Simulation summary

We ran PBEsol ΔSCF on r²SCAN+rVV10 geometries on an O atom (in C5HF6O2; bonded to C, and to Ga of the surface; one of 2 alike) of reacted hexafluoroacetylacetone (enol) (split into C5HF6O2 (on Ga) and H (on O)) on amorphous InGaZnO$_{4}$ with 6.9 OH groups/nm² (coverage 0.86 per nm²) (remark: not checked against measurements; one small patch, and a learned potential made the glass; the surface is metastable, as it has a lower form; other products may be lower) and found that its core-level O 1s binding-energy shift (relative to O bonded to C in gaseous Hhfac) is -1.82 eV.